* diamond cubic Si, Fe on a lattice site, charge +1, spin 3/2, about Cs symmetry, nucleus: Si with 4 Si at 2.32 to 2.36 Å, 3.95 Å from the atom with the most spin, mean of 2 alike: DFT-HSE06 (remark: not fully relaxed; may be spin-contaminated; not a gapped ground state in this method; sensitive to the k-mesh; the isotropic part lacks core polarization) weakest principal silicon-29 hyperfine coupling -2.95 MHz, ²⁹Si hyperfine parameter A_2 (principal values ordered by magnitude) -3.92 MHz, largest-magnitude principal component of A(²⁹Si) -5.37 MHz
* InGaZnO4 in a low-density amorphous state at 4.75 g/cm³, In atom (bonded to 4 O; to 5 O without the defect; 2.59 Å from the defect) at an O vacancy holding two H (charge +2; as one H on metal and a hydroxyl; the missing O was bonded to 2 In, 1 Ga and 1 Zn; nearest metals Zn at 2.0 Å, Ga at 2.1 Å, In at 2.6 Å, In at 2.7 Å and Ga at 3.3 Å): LAK on r2SCAN geometries (remark: such values missed their lab check, which had only other elements; a learned potential made the glass) nuclear quadrupole interaction constant C_Q(¹¹⁵In) 388 MHz
* reaction AlH2(Me-amd)* → AlH(Me-amd)* + H* on Al/Rh-terminated RhAl(110), Me-amd: N,N'-dimethylacetamidinate: harmonic transition-state theory on r2SCAN+rVV10//rev-vdW-DF2 (remark: the same calculation in rev-vdW-DF2 missed its lab check on barriers) log10 of the backward rate constant in site⁻¹ s⁻¹ at 300 °C and unit coverages 12.7, log10 of the reaction probability per incident gas molecule at 300 °C 0.0
* GaN (space group P63mc) with 2.08% Te occupancy of the N sites (9.2×10²⁰ Te atoms per cm³), periodic array of neutral dopants, at the undoped r2SCAN lattice, no spin-orbit coupling: LAK on r2SCAN geometries (remark: not checked against measurements) E_V(doped) − E_V(undoped) with the host cores aligned 0.095 eV, spectral weight retained by the valence band edge 80 %, Te-projected weight of the valence-band edge 11 %, doping-induced conduction band edge shift (aligned at the host cores) -0.034 eV, conduction-band-edge spectral weight after doping 94 %, tellurium character of the conduction band edge 0.6 %